{"compound": "Y3SnCN", "space_group": "P-3m1", "method": "r²SCAN", "magnetisation [T]": 0.024, "spin polarisation at Fermi level [%]": -47}
{"compound": "BiZnF6", "space_group": "P-31c, trigonal", "method": "r²SCAN", "magnetisation [T]": 0.025, "spin polarisation at Fermi level [%]": 2}
{"compound": "Rb3K3PuI8", "space_group": "R-3m", "method": "r2SCAN+U", "magnetisation [T]": 0.093}
{"compound": "Ca6Ge2NS", "space_group": "P21/c, monoclinic", "method": "r2SCAN+rVV10", "magnetisation [T]": 0.039, "spin polarisation at Fermi level [%]": -53}
{"compound": "Y4PdSi3", "space_group": "Pmm2, orthorhombic", "method": "r²SCAN", "magnetisation [T]": 0.017, "spin polarisation at Fermi level [%]": 6}
{"compound": "Cr4(P4O13)(PO4)(P2O7)", "space_group": "P-1, triclinic", "method": "r2SCAN+U", "magnetisation [T]": 0.30, "spin polarisation at Fermi level [%]": 100}
{"compound": "Ce2CI2", "space_group": "R-3m, rhombohedral", "method": "r2SCAN+rVV10", "magnetisation [T]": 0.16, "spin polarisation at Fermi level [%]": 81}
{"compound": "Ce4TiO4Se4", "space_group": "C2/m", "method": "r²SCAN", "magnetisation [T]": 0.17, "spin polarisation at Fermi level [%]": 100}